Relaxed structures from a DFT study of the reaction MoOF4* → MoOF3* + F* on Mo(110) precovered with 10.7 O per nm²

They can include metastable forms and reference structures, such as a clean host or a free molecule. Learned potentials proposed many of the starting structures, and made any amorphous part.

A slab (Mo64O12), relaxed in rev-vdW-DF2 with the first 32 atoms held:
76
Lattice="10.9074 0 0 -3.6358 10.2836 0 0 0 22.5" pbc="T T F"
Mo 0 0 6
Mo 2.727 0 6
Mo 5.454 0 6
Mo 8.181 0 6
Mo -0.909 2.571 6
Mo 1.818 2.571 6
Mo 4.545 2.571 6
Mo 7.272 2.571 6
Mo -1.818 5.142 6
Mo 0.909 5.142 6
Mo 3.636 5.142 6
Mo 6.363 5.142 6
Mo -2.727 7.713 6
Mo 0 7.713 6
Mo 2.727 7.713 6
Mo 5.454 7.713 6
Mo 0.909 1.286 8.226
Mo 3.636 1.286 8.226
Mo 6.363 1.286 8.226
Mo 9.09 1.286 8.226
Mo 0 3.856 8.226
Mo 2.727 3.856 8.226
Mo 5.454 3.856 8.226
Mo 8.181 3.856 8.226
Mo -0.909 6.427 8.226
Mo 1.818 6.427 8.226
Mo 4.545 6.427 8.226
Mo 7.272 6.427 8.226
Mo -1.818 8.998 8.226
Mo 0.909 8.998 8.226
Mo 3.636 8.998 8.226
Mo 6.363 8.998 8.226
Mo 2.729 0.009 10.446
Mo 4.545 2.564 10.448
Mo 0.028 7.704 10.449
Mo 1.846 10.25 10.428
Mo -0.872 2.534 10.487
Mo 1.845 2.56 10.47
Mo 7.284 2.55 10.481
Mo -1.785 5.121 10.495
Mo 0.957 5.118 10.473
Mo 3.634 5.146 10.47
Mo 6.378 5.138 10.481
Mo -2.708 7.707 10.464
Mo 2.753 7.698 10.458
Mo 5.456 7.712 10.476
Mo -3.618 10.278 10.483
Mo 4.558 10.265 10.479
Mo 3.733 1.22 12.554
Mo 5.53 3.895 12.64
Mo -0.858 6.305 12.649
Mo -1.764 8.84 12.627
Mo 0.891 8.996 12.573
Mo 9.184 1.212 12.718
Mo 6.396 1.348 12.67
Mo 0.111 3.71 12.704
Mo 8.312 3.792 12.734
Mo 1.833 6.423 12.724
Mo 7.329 6.364 12.74
Mo 4.611 6.454 12.719
Mo 6.407 8.9 12.72
Mo 3.626 9.045 12.75
Mo 1.003 1.141 12.803
Mo 2.915 3.858 12.793
O 2.411 2.18 13.819
O 0.462 5.371 13.843
O 10.538 0.266 13.908
O 7.674 0.412 13.886
O 9.634 2.849 13.909
O 6.807 2.962 13.858
O 3.187 5.466 13.902
O 5.902 5.466 13.896
O 8.686 5.45 13.896
O 7.808 8.012 13.888
O 2.125 8.123 13.853
O 4.958 8.092 13.922
